{"formula": "InGaZnO₄ (amorphous, low density, 4.75 g/cm³)", "case": "Zn atom (bonded to 4 O; 3.42 Å from the defect) at interstitial H (charge +1; as a hydroxyl; nearest metals Zn at 2.5 Å, Ga at 2.6 Å, Zn at 2.6 Å, In at 2.6 Å and In at 2.8 Å)", "xc": "r2SCAN meta-GGA", "remark": "not checked against measurements; a learned potential made the glass; without the cell's charged background, about 0.2 eV higher per unit of positive charge; with the core hole its sign may differ", "Zn 1s XPS binding energy shift (initial-state approximation) referenced to the mean of all Zn sites in the defect-free film [eV]": 0.24, "initial-state ΔBE(Zn 1s) vs. the same atom without the defect [eV]": 0.25}